Calculated properties

CH₃C(CH₃)CHC(CH₃)CH₃ on Ru(101̄1) / rev-vdW-DF2 / net adsorbate charge (Bader partitioning of the electron density) -0.38 e / adsorbate-induced work function change, one adsorbate per 0.93 nm² -1.28 eV / upper end of the adsorbate's harmonic vibrational spectrum 3000 cm^-1